r2SCAN meta-GGA gives Fe2BaSe2S2 (space group C2/m) a formation energy of -1.09 eV/atom. DFT (PBE) gives YCu3S3 (space group R-3) a formation energy of -0.87 eV/atom. HSE06+D3 gives the potassium lanthanum chloride KLa2Cl5 (space group I4/mcm) a formation energy of -2.34 eV/atom. r2SCAN meta-GGA predicts that intermetallic Na15Y3Cu2 (space group P4/mmm) has a formation energy of -0.01 eV/atom. DFT (PBEsol) gives intermetallic Ti5VGa2 (space group Pm) a formation energy of -0.30 eV/atom. r2SCAN+rVV10 gives the uranium neptunium selenide UNpSe5 (space group P42mc) a formation energy of -1.40 eV/atom. r2SCAN meta-GGA gives PtNa2O2F2 (space group Pbam) a formation energy of -1.80 eV/atom. r2SCAN+rVV10 gives the cesium iron oxide Cs4Fe2O5 (space group C2) a formation energy of -1.67 eV/atom. DFT (PBE) predicts that Ni2GeO4 (space group Fd-3m) has a formation energy of -1.08 eV/atom. DFT (PBE) predicts that the lutetium hafnium oxide Lu2Hf3O9 (space group P1) has a formation energy of -3.45 eV/atom. r2SCAN meta-GGA predicts that intermetallic Na2AuTl (space group Cmcm) (ISPIN = 1) has a formation energy of -0.20 eV/atom. r2SCAN meta-GGA gives intermetallic SmHg2Ga2 (space group I4/mmm) a formation energy of -0.40 eV/atom. r2SCAN meta-GGA predicts that Rb2TcOF4 (space group Immm) has a formation energy of -2.61 eV/atom. DFT (PBE) predicts that the beryllium scandium aluminum oxide Be2ScAlO5 (space group Cc) has a formation energy of -2.90 eV/atom. r2SCAN meta-GGA gives ZrTiGa (space group P4/nmm) a formation energy of -0.54 eV/atom. r2SCAN meta-GGA predicts that CaYSnN3 (space group P3m1) has a formation energy of -0.99 eV/atom. HSE06 hybrid DFT predicts that the lithium chromium technetium oxide LiCrTcO4 (space group Cmc21) has a formation energy of -1.97 eV/atom. r2SCAN meta-GGA gives the lithium calcium hydride Li2CaH4 (space group Cm) a formation energy of -0.48 eV/atom. DFT (PBE) gives intermetallic MgIrBe (space group Pnma) a formation energy of -0.36 eV/atom. DFT (PBE) gives PrB6 (praseodymium hexaboride) (space group Pm-3m) a formation energy of -0.48 eV/atom. r2SCAN meta-GGA predicts that the rubidium sodium chromium oxide RbNaCrO4 (space group P-3) has a formation energy of -2.08 eV/atom. r2SCAN meta-GGA predicts that intermetallic EuPdGa2 (space group Cmcm) has a formation energy of -0.71 eV/atom. r2SCAN meta-GGA gives the sodium calcium molybdenum sulfide Na4CaMo2S6 (space group C2) a formation energy of -1.26 eV/atom. r2SCAN+rVV10 predicts that the sodium thorium phosphide Na2ThP2 (space group P-3m1) has a formation energy of -1.03 eV/atom. r2SCAN+U predicts that the potassium cobalt fluoride KCo2F6 (space group Cm) has a formation energy of -2.43 eV/atom. r2SCAN meta-GGA gives V2OS2 (space group I4/mmm) a formation energy of -1.56 eV/atom. r2SCAN meta-GGA gives the iron indium chromium sulfide Fe2In2Cr7S16 (space group R3m) a formation energy of -0.91 eV/atom. HSE06 hybrid DFT predicts that Dion–Jacobson Nb3Ba2CsO10 has a formation energy of -2.88 eV/atom. DFT (PBE) gives CaCu5-type Co5Y a formation energy of -0.11 eV/atom. r2SCAN+rVV10 predicts that the potassium calcium cadmium phosphide KCa2Cd2P3 (space group R-3m) has a formation energy of -0.83 eV/atom. DFT (PBE) predicts that LaFe4P12 (space group Im-3) has a formation energy of -0.65 eV/atom. r2SCAN+rVV10 predicts that Li2V5F12 (space group C2/m) has a formation energy of -3.06 eV/atom.